[RPBE against the same structure relaxed again] B8 BaO, compare: structure: DFT-RPBE total energy minus that of the lower structure reported for this attempt = 34 meV per atom
[RPBE against the same structure relaxed again] cubic Gd2Ge2O7, compare: structure: DFT-RPBE total energy minus that of the lower structure reported for this attempt = 63 meV per atom
[RPBE against the same structure relaxed again] SrO2 (I4/mmm), compare: structure: DFT-RPBE total energy minus that of the lower structure reported for this attempt = 45 meV per atom
[RPBE against the same structure relaxed again] NiZrSc (P4/mbm), compare: structure: DFT-RPBE total energy minus that of the lower structure reported for this attempt = 73 meV per atom
[RPBE against the same structure relaxed again] pyrochlore Sc2Si2O7 (Fd-3m), compare: structure: DFT-RPBE total energy minus that of the lower structure reported for this attempt = 134 meV per atom
[RPBE against the same structure relaxed again] AlMnZr (Imma), compare: structure: DFT-RPBE total energy minus that of the lower structure reported for this attempt = 19 meV per atom
[RPBE against the same structure relaxed again] RuLaSi2 (Cmcm), compare: structure: DFT-RPBE total energy minus that of the lower structure reported for this attempt = 9 meV per atom